{"compound": "SrSc2TiO6", "space_group": "R32", "method": "PET-OMat-S (machine-learned potential)", "mean atomic volume [Å³/atom]": 13.0}